{"formula": "hydroxyl-covered monoclinic HfO2(-111) with OH densities of 2.3 nm⁻² (terminal) and 2.3 nm⁻² (bridging)", "case": "C atom (bonded to O and Ru; one of 2 alike) of intact adsorbed RuCpEt(CO)2, surface concentration Γ = 0.76 nm⁻²", "xc": "r2SCAN+rVV10", "bond length C-O [Å]": 1.15, "bond length C-Ru [Å]": 1.86, "height above the adsorbate-free surface's top heavy atom [Å]": 3.4}